Calculated properties

Y3HfZr2N6 in C2/m by r2SCAN => visible light transmittance of a 10 nm film 89 %, energy width ΔE of the hyperbolic window 0.00 eV, mean interband ε″ (800–2500 nm) 6.0
Al2InZr in #119 by r2SCAN (remark: metallic, and in good metals electrons carry most of the heat) => κ_el at 300 K from the Wiedemann–Franz relation 66 W/m-K, Pugh's ductility index (B/G) 1.31, longitudinal elastic wave velocity (v_l) 5.99 km/s, shear sound velocity 3.69 km/s, Debye-averaged speed of sound 4.07 km/s, T_Debye 454 K, minimal lattice thermal conductivity (k_min) 1.0 W/m-K
PaBaLiSe3 in #11 by r2SCAN+rVV10 => size of the spin moment per protactinium atom with spin-orbit interaction included 1.21 μ_B, net spin moment μ_S from a spin-orbit calculation 1.86 μB per formula unit
SnInPtCa in #36 by r2SCAN => average partial charge on calcium by Bader partitioning 1.39 e, average partial charge on platinum by Bader partitioning -1.56 e, average partial charge on indium by Bader partitioning 0.17 e, average partial charge on tin by Bader partitioning 0.00 e